DFT results

DFT (LDA) predicts that a bilayer of WSSe (S-W-Se from the bottom) on MoSe2 in AbA AbA stacking (registry given bottom first, anions in caps, strained to a shared lattice constant a) (remark: not checked against measurements) has an energy relative to AbA BcB stacking of 75.64 meV per unit cell, an interlayer spacing between the facing atomic planes of 3.725 Å and an electrostatic potential step (vacuum above minus below) of 648.0 mV.
r2SCAN+rVV10 predicts that a parallel bilayer of WSe2 with its upper layer shifted 1/6 of the cell's long diagonal from AbA AbA stacking (at -2% biaxial strain, sites lettered from the bottom, anions in capitals, AbA BcB is at 1/3) (remark: not checked against measurements) has an energy relative to AbA BcB stacking of 39.68 meV per unit cell, an interlayer spacing between the facing atomic planes of 3.633 Å and an electrostatic potential step (vacuum above minus below) of -6.8 mV.
r2SCAN+rVV10 predicts that a parallel bilayer of H-MoTe2 in AbA AbA stacking (under -1% biaxial strain, stacking listed bottom to top, anions in uppercase) (remark: not checked against measurements) has an energy relative to AbA BcB stacking of 79.45 meV per unit cell and an interlayer spacing between the facing atomic planes of 4.275 Å.
rev-vdW-DF2 predicts that a bilayer of H-MoSTe (S-Mo-Te from the bottom) on WSe2 midway between AbA BcB and AbA CaC stacking (registry given bottom first, anions in caps, strained to a shared lattice constant a) (remark: not checked against measurements; sensitive to the choice of valence shells) has an energy relative to AbA BcB stacking of 23.68 meV per unit cell and an interlayer spacing between the facing atomic planes of 3.154 Å.